Computed values

CrAl [Fd-3m, #227]
functional: r²SCAN
largest spin moment on one atom: 2.856 μB